DFT results

rev-vdW-DF2 gives one boron atom incorporated on the titanium sublattice of TiSi at 0.8 Å below the Si/Ti-terminated (210) face (lattice constants b < c < a, B shifts off the site in the relaxed structure) a height of B relative to the top atomic plane of the clean surface of -1.48 Å, a distance of B from the ideal lattice position of 1.44 Å, a minimum B–Si interatomic distance of 2.11 Å, a minimum B–Ti interatomic distance of 2.19 Å, a partial charge on B from Bader analysis of -1.31 e and a largest atomic displacement in the host lattice of 0.32 Å. rev-vdW-DF2 predicts that atomic B on the Ni-terminated δ-Ni2Si(100) surface (with b < a < c, B loading of 1.9 atoms/nm², in its most stable site) has a height of B relative to the top atomic plane of the clean surface of -0.24 Å, a minimum B–Ni interatomic distance of 1.93 Å, a minimum B–Si interatomic distance of 2.18 Å and a partial charge on B from Bader analysis of -0.40 e.